Calculated properties

dissociation of adsorbed SiCl2F into adsorbed SiClF and Cl on the Co/Si-terminated CoSi(100) surface; optB88-vdW//rev-vdW-DF2 (remark: not checked against measurements); energy of reaction with all species adsorbed separately: 0.29 eV
cyclo[CH2CH2CH2CH2CHCH](ads) → cyclo[CH2CH2CH2CHCHCH](ads) + H(ads) over Al-terminated RuAl (100); RPBE//rev-vdW-DF2 (remark: not checked against measurements); energy of reaction with all species adsorbed separately: -0.03 eV